DFT results

Co2AgAl3 (space group P4/mmm), neutral Al-on-Co antisite, 24-atom cell, from the pure elements; r2SCAN; formation enthalpy 1.31 eV
CdSbO$_3$ (space group R3, no. 146), neutral interstitial fluorine atom, 30-atom cell, μ$_i$ = μ$_i$(pure element); PBEsol; formation enthalpy -2.14 eV
V$_2$MoGe$_6$ (space group C222, no. 21), neutral vacant vanadium site, 36-atom cell, μ$_i$ = μ$_i$(pure element); HSE06 (remark: doubtful: it includes the strain energy of another functional's geometry); formation enthalpy 2.10 eV
CuMn$_2$Ge$_2$ (space group Pmma, no. 51), neutral copper self-interstitial, 30-atom cell, μ$_i$ = μ$_i$(pure element); r2SCAN; formation enthalpy 0.18 eV
W$_4$MoO$_{12}$ (space group I4/mmm, no. 139), neutral vacant tungsten site, 34-atom cell, μ$_i$ = μ$_i$(pure element); LDA (remark: doubtful: it includes the strain energy of another functional's geometry); formation enthalpy -1.65 eV
Sr$_2$La$_4$Sn$_3$O$_2$ (space group I4/mmm, no. 139), neutral interstitial hydrogen atom, 33-atom cell, μ$_i$ = μ$_i$(pure element); HSE06 (remark: doubtful: it includes the strain energy of another functional's geometry); formation enthalpy 0.25 eV
Si8C7Ge (space group F-43m), neutral C interstitial, 64-atom cell, from the pure elements; MACE-MPA-0 (machine-learned potential); formation enthalpy 2.74 eV
Ba$_2$MgAl$_7$ (space group P$\bar{4}$m2, no. 115), neutral vacant aluminum site (site 1 of 5), 30-atom cell, μ$_i$ = μ$_i$(pure element); MACE-MPA-0 (machine-learned potential); formation enthalpy 1.78 eV